First-principles data

We ran r2SCAN+rVV10 on a surface Ru atom (bonded to 6 Al and 4 Ru, and to C of the adsorbate; 0.1 Å above the adsorbate-free surface's top heavy atom; one of 2 alike) beside reacted ZnMe2 (split into CH3Zn (on Ru) and CH3 (on Al and Ru)) on clean (110)-oriented RuAl surface (coverage 1.00 per nm²) (remark: other products may be lower) and found that its shortest bond length Ru-Al is 2.55 Å, its longest bond length Ru-Al is 2.65 Å, its shortest bond length Ru-Ru is 2.93 Å, its longest bond length Ru-Ru is 3.04 Å and its bond length Ru-C (to the adsorbate) is 2.27 Å.